Simulation summary

dangling bond on a silicon atom with two Si and one O nearest neighbors, in the vicinity of the SiO$_2$/Si(001) interface, 1.2 Å into the Si from interface 1, total charge -1, reaction: Si-H → bare Si + H in a nearby bond | r2SCAN + transition-state theory with a kT/h prefactor (remark: one path at one site in one model; a carrier stays in the bands, so the reacting atoms have another charge; the same calculation in HSE06 missed its lab check) | log10(k$_{forward}$ [s⁻¹]), ZPE included, at 125 °C -22.2 | log10(k$_{forward}$ [s⁻¹]), ZPE included, at 400 °C -7.7 | log10(k$_{rev}$/s⁻¹) with zero-point energy correction at 125 °C 6.8 | log10(k$_{rev}$/s⁻¹) with zero-point energy correction at 400 °C 9.5
a Si dangling bond (backed by three C) near the interface of Al2O3 on 4H-SiC(0001), 0.9 Å into the 4H-SiC from interface 1, the Si face, (0001), of 4H-SiC against Al2O3, total charge +1, reaction: among the atoms of Si-H + H in a bond of the channel, a step that breaks C-H, Si-H and Al-O and forms O-H | r2SCAN + transition-state theory with a kT/h prefactor (remark: one path at one site in one model; a more direct path may be much lower; not checked against measurements) | log10(k$_{forward}$ [s⁻¹]), ZPE included, at 125 °C 5.8 | log10(k$_{forward}$ [s⁻¹]), ZPE included, at 400 °C 8.9 | log10(k$_{rev}$/s⁻¹) with zero-point energy correction at 125 °C -12.6 | log10(k$_{rev}$/s⁻¹) with zero-point energy correction at 400 °C -1.9